PBEsol + Boltzmann transport with electron-phonon scattering predicts that hexagonal SrPtSb (P-6m2) (remark: the same calculation in r2SCAN missed its lab check on Hall coefficients for a constant mean free path; without dispersion, so weakly bound layers or chains may lie too far apart; so anisotropic that a polycrystal's value can lie far from the mean) has a low-field Hall coefficient R_0 for H ∥ a at T = 295 K of 2.30 ×10⁻¹⁰ m³/C, an ordinary Hall resistivity per unit field ρ_H/B at 295 K for weak B along c (negative for electron-like conduction) of 5.78 ×10⁻¹⁰ m³/C, an ordinary Hall coefficient R_0 in the weak-field limit at 295 K, averaged over directions (negative for electron-like carriers) of 3.46 ×10⁻¹⁰ m³/C and a Hall mobility μ_H limited by electron-phonon scattering (T = 295 K, from orientationally averaged quantities) of 13 cm²/Vs.
LAK + Boltzmann transport with a constant relaxation time predicts that LaZn2Al2 (I4/mmm) (r2SCAN structure) (remark: the same calculation in r2SCAN missed its lab check on Hall coefficients for a constant mean free path; a component's sign depends on the scattering that is assumed) has a low-field Hall coefficient R_0 for H ∥ a at T = 295 K of 4.93 ×10⁻¹⁰ m³/C, an ordinary Hall resistivity per unit field ρ_H/B at 295 K for weak B along c (negative for electron-like conduction) of -0.024 ×10⁻¹⁰ m³/C and an ordinary Hall coefficient R_0 in the weak-field limit at 295 K, averaged over directions (negative for electron-like carriers) of 3.28 ×10⁻¹⁰ m³/C.
r2SCAN with spin–orbit coupling + Boltzmann transport with a constant mean free path gives tetragonal BaAg2As2 (I4/mmm) (geometry optimized at the r²SCAN level) (remark: the same calculation in r2SCAN missed its lab check; the mean Hall coefficient's sign depends on the scattering that is assumed) a low-field Hall coefficient R_0 for H ∥ a at T = 295 K of -8.70 ×10⁻¹⁰ m³/C, an ordinary Hall resistivity per unit field ρ_H/B at 295 K for weak B along c (negative for electron-like conduction) of -4.54 ×10⁻¹⁰ m³/C and an ordinary Hall coefficient R_0 in the weak-field limit at 295 K, averaged over directions (negative for electron-like carriers) of -7.32 ×10⁻¹⁰ m³/C.
PBEsol + Boltzmann transport with a constant mean free path gives Heusler Pd2ScAl (Fm-3m) (r2SCAN structure) (remark: the same calculation in r2SCAN missed its lab check; the lattice has imaginary phonons at 295 K in one or more functionals) an ordinary Hall coefficient R_0 in the weak-field limit at 295 K (negative for electron-like carriers) of 1.46 ×10⁻¹⁰ m³/C.
LAK + Boltzmann transport with a constant mean free path gives hexagonal HfPtAl (P-62c) (geometry optimized at the r²SCAN level) (remark: the same calculation in r2SCAN missed its lab check; so anisotropic that a polycrystal's value can lie far from the mean) a low-field Hall coefficient R_0 for H ∥ a at T = 295 K of 3.93 ×10⁻¹⁰ m³/C, an ordinary Hall resistivity per unit field ρ_H/B at 295 K for weak B along c (negative for electron-like conduction) of 22.3 ×10⁻¹⁰ m³/C and an ordinary Hall coefficient R_0 in the weak-field limit at 295 K, averaged over directions (negative for electron-like carriers) of 10.1 ×10⁻¹⁰ m³/C.
r2SCAN with spin–orbit coupling + Boltzmann transport with a constant mean free path predicts that Heusler ScNi2Sn (Fm-3m) (geometry optimized at the r²SCAN level) (remark: the same calculation in r2SCAN missed its lab check) has an ordinary Hall coefficient R_0 in the weak-field limit at 295 K (negative for electron-like carriers) of 2.04 ×10⁻¹⁰ m³/C.
r2SCAN with spin–orbit coupling + Boltzmann transport with a constant relaxation time gives orthorhombic NiGe2 (Cmce) (r2SCAN-relaxed structure, c < b < a) (remark: the same calculation in r2SCAN missed its lab check on Hall coefficients for a constant mean free path) a low-field Hall coefficient R_0 for H ∥ a at T = 295 K of 3.62 ×10⁻¹⁰ m³/C, an ordinary R_H at 295 K (H ∥ b, low-field limit, negative if electron-like) of -0.969 ×10⁻¹⁰ m³/C, an ordinary Hall resistivity per unit field ρ_H/B at 295 K for weak B along c (negative for electron-like conduction) of -1.58 ×10⁻¹⁰ m³/C and an ordinary Hall coefficient R_0 in the weak-field limit at 295 K, averaged over directions (negative for electron-like carriers) of 0.356 ×10⁻¹⁰ m³/C.
LAK + Boltzmann transport with a constant mean free path gives covellite CuS (P63/mmc) (r2SCAN structure) (remark: the same calculation in r2SCAN missed its lab check; so anisotropic that a polycrystal's value can lie far from the mean) a low-field Hall coefficient R_0 for H ∥ a at T = 295 K of 3.92 ×10⁻¹⁰ m³/C, an ordinary Hall resistivity per unit field ρ_H/B at 295 K for weak B along c (negative for electron-like conduction) of 6.52 ×10⁻¹⁰ m³/C and an ordinary Hall coefficient R_0 in the weak-field limit at 295 K, averaged over directions (negative for electron-like carriers) of 4.79 ×10⁻¹⁰ m³/C.